## the gas-phase protolysis MoI4 + N2H4 → Mo(NH2NH)I3 + HI
r2SCAN-D4//ωB97X-D3(BJ) results
remark: the same calculation in ωB97M-V missed its lab check on transition metals' reaction enthalpies
298 K reaction enthalpy: 3.1 kJ/mol

## (MeCp)Rh(chd) + CH3CH2OH gas-phase protolysis to Rh(CH3CH2O)(chd) + MeCpH, MeCpH: 1-methylcyclopentadiene, chd: 1,3-cyclohexadiene
r2SCAN-D4//ωB97X-D3(BJ) results
remark: the same calculation in ωB97M-V missed its lab check on transition metals' reaction enthalpies
298 K reaction enthalpy: 153.4 kJ/mol

## gas-phase reaction PtF6 + CH3CH2OH → Pt(CH3CH2O)F5 + HF
PW6B95-D3(BJ)//ωB97X-D3(BJ) results
remark: the same calculation in ωB97M-V missed its lab check on transition metals' reaction enthalpies; strong spin-orbit coupling is left out
298 K reaction enthalpy: -162.0 kJ/mol

## the gas-phase protolysis AlFI2 + HI → AlI3 + HF
PW6B95-D3(BJ)//ωB97X-D3(BJ) results
298 K reaction enthalpy: 30.3 kJ/mol

## formation of Y(SiClF2)Cl2 from YCl3 and SiF2 via gas-phase insertion
r2SCAN-D4//ωB97X-D3(BJ) results
remark: the same calculation in ωB97M-V missed its lab check on transition metals' reaction enthalpies; the bond is only partly broken in the product
298 K reaction enthalpy: -87.8 kJ/mol

## bimolecular gas-phase abstraction step Cl + Nb(CH3)3Cl2 → Nb(CH2)(CH3)2Cl2 + HCl
PBE0-D3(BJ)//ωB97X-D3(BJ) results
remark: the same calculation in ωB97M-V missed its lab check on transition metals' reaction enthalpies; a species has a lower, rearranged form
298 K reaction enthalpy: -31.9 kJ/mol

## vapour-phase ligand metathesis Pt(CH3)2(1,5-C8H12) + Al(CH3)2Cl → Pt(CH3)Cl(1,5-C8H12) + Al(CH3)3, cod: 1,5-cyclooctadiene
PW6B95-D3(BJ)//ωB97X-D3(BJ) results
remark: not checked against measurements
298 K reaction enthalpy: 49.3 kJ/mol

## gas-phase reaction TiH3Cl + H2 → TiH4 + HCl
r2SCAN-D4//ωB97X-D3(BJ) results
remark: the same calculation in ωB97M-V missed its lab check on transition metals' reaction enthalpies
298 K reaction enthalpy: 216.1 kJ/mol